Simulation summary

| Formula | Symmetry | Case | Theory | Remark | Result |
|---|---|---|---|---|---|
| clean Ru(0001) surface | - | band of the symmetric Ti-Cl stretch of Cl bonded to Ru and Ti (mixed with the Ru-Cl stretch of Cl bonded to Ru and Ti; one mode per cell) at the reacting site before the step TiCl3* → TiCl2* + Cl* (earlier: TiCl4 dissociates at its bond to Cl), 1.0 nm² cell | r²SCAN+rVV10 | such values missed their lab check in r2SCAN+rVV10 | harmonic wavenumber 310 cm-1 |
| gaseous TiEtCl2 | - | name: dichloro(ethyl)titanium | binary-encounter-Bethe (BEB) theory on G0W0 levels//ωB97X-D3(BJ) | not checked against measurements | total electron-impact ionization cross section at 10 eV 0.123 Å²; total electron-impact ionization cross section at 12 eV 0.535 Å²; total electron-impact ionization cross section at 15 eV 2.74 Å²; total electron-impact ionization cross section at 20 eV 6.66 Å²; total electron-impact ionization cross section at 30 eV 11.9 Å²; total electron-impact ionization cross section at 50 eV 16.0 Å² |
| Ta2C (tantalum hemicarbide) | P-3m1 | Os_C defect | PBEsol on r²SCAN geometries | not checked against measurements | solution energy (against bulk Os and diamond) 7.65 eV |
| adsorbate-free hexagonal La2O3(0001) | - | Si atom (in H2ISi; bonded to 2 H and I, and to O of the surface) of reacted SiH2I2 (split into H2ISi (on La and O) and I (on La)), coverage 0.83 per nm² | r²SCAN+rVV10 | other products may be lower | shortest bond length Si-H 1.48 Å; longest bond length Si-H 1.49 Å; bond length Si-I 2.47 Å; bond length Si-O (to the surface) 1.62 Å; height above the adsorbate-free surface's top heavy atom 2.1 Å |
| Mo(110), with half a layer of O in threefold hollows (2×1), then modified (added Cl: 7.2 per nm²) | - | recoil ejection of Cl from the surface, kick along the outward normal to the Cl atom, which has 3 Cl-Mo bonds to the surface and is outermost, 1.12 nm² cell at 0 K | r²SCAN+rVV10 on r²SCAN geometries | the same calculation in r2SCAN missed its lab check on differences between elements' cohesive energies | frozen-atom removal energy (to take neutral Cl far away with every atom frozen) 3.28 eV |
| the gas-phase protolysis Ti(CH3CH(CH3)O)4 + HI → Ti(CH3CH(CH3)O)3I + CH3CH(CH3)OH | - | - | r²SCAN-D4//ωB97X-D3(BJ) | the same calculation in ωB97M-V missed its lab check on transition metals' reaction enthalpies | reaction enthalpy at 298 K -23.1 kJ/mol |
| cubic gallium(III) arsenide | - | nearest-neighbor H_i–B_Ga pair, charge +1, Cs symmetry, local vibrational mode: the 3rd highest of 6 | HSE06 at r²SCAN's lattice | the structure may be metastable in r2SCAN | harmonic wavenumber (64-site cell, one k-point) 539 cm-1 |
| SiH3N(CH3)2 adsorbed on Si-terminated TaSi2(10-12) precovered with 11.8 Si per nm² | - | 1.53 nm² cell | rev-vdW-DF2 | - | net Bader charge on the adsorbate -0.01 e; work function change on adsorption -1.26 eV; highest harmonic wavenumber of the adsorbate 3021 cm-1 |
| Ge(110), with one F on each top Ge atom | - | etch step (*Ge)GeF3 + H2O(g) → *GeH + GeF3(OH)(g) (H2O breaking the last Ge-Ge back bond; once the site has reacted with 2 F2), 1.36 nm² cell | RPBE//r²SCAN+rVV10 | not checked against measurements | adsorption energy before reaction (negative if bound) 0.05 eV |
| (01-12)-oriented InF3 surface | - | ligand transfer F* + BBr3 → Br* + BFBr2, which hands Br to a top In atom (originally bonded to 6 F), 1.17 nm² cell | r²SCAN+rVV10 | not checked against measurements; includes a rearrangement after desorption | desorption energy of the gaseous product 0.09 eV |
| N on O's site with added H near the interface of amorphous SiO2 on amorphous InGaZnO4 | - | 1.1 Å into the amorphous InGaZnO4 from interface 2 | TASK | one site in one model; a metastable level in HSE06; the glass itself may hold the carrier; the passivant doesn't stay bonded at the defect; the defect moves or rebonds away from this site; includes a wider rearrangement of the stack; an unsure charge correction; its depth differs with its charge; the same calculation in HSE06 missed its lab check | transition level above valence band of amorphous InGaZnO4 (+4/+2) 0.51 eV |
| bare Ir(111) surface | - | ordered monolayer of the carboxylic acid C3H6O2 (R-COOH → RCOO* + ½ H2, R = ethyl), 4.49 molecules per nm², 2 per cell | rev-vdW-DF2 | this kind of calculation missed its lab check; such changes were mostly too negative | change in work function on coating -2.16 eV |
| non-crystalline ZnSnO3 | - | reaction Sn-O + H2O → Sn-OH + H-O of one molecule with one Sn-O bond, at one 2.15 Å bond picked for a low transition state, with the attacked Sn bonded to 6 O, and the leaving O to 2 Sn and 1 Zn at angles of 102° and 103° to the bond | r²SCAN on r²SCAN+rVV10 geometries | not checked against measurements; a learned potential made the glass; other bonds change too; the search is unsure in glasses with a metal | energy of the molecule beside the bond before it reacts (relative to the free gas and the empty glass) -0.24 eV |
| gaseous Ti(NMe2)(OH)3 | - | name: (dimethylamido)trihydroxotitanium | G0W0@ωB97X-D3(BJ)//ωB97X-D3(BJ) | not checked against measurements | binding energy of occupied level 13 (counted from the highest, with levels of like energy grouped) 16.2 eV; binding energy of occupied level 14 (counted from the highest, with levels of like energy grouped) 16.5 eV; binding energy of occupied level 15 (counted from the highest, with levels of like energy grouped) 20.0 eV; binding energy of occupied level 16 (counted from the highest, with levels of like energy grouped) 22.9 eV; binding energy of occupied level 17 (counted from the highest, with levels of like energy grouped) 27.3 eV; binding energy of occupied level 18 (counted from the highest, with levels of like energy grouped) 29.9 eV |
| the reaction Pt(CO)* → Pt* + CO* on Si-terminated PtSi(011) (axes b < a < c) precovered with 12.7 Pt per nm² | - | 1.58 nm² cell | rev-vdW-DF2 | this method missed its lab check on clean surfaces' barriers; the surface itself rearranges; the layer rearranges into a lower form than its reference; the layer has a lower arrangement that the search missed; the barrier may be too high, as the path starts above the reactants' lowest state; counts from the reactant's rearranged layer; the top may be too high, as its layer is in a higher form than the reactant's; the layer is metastable | activation barrier from the adsorbed reactant 0.80 eV |
| gaseous MoO2(OiPr) | - | name: isopropoxodioxomolybdenum | G0W0@ωB97X-D3(BJ)//ωB97X-D3(BJ) | not checked against measurements | binding energy of occupied level 19 (counted from the highest, with levels of like energy grouped) 27.8 eV; binding energy of occupied level 20 (counted from the highest, with levels of like energy grouped) 31.1 eV |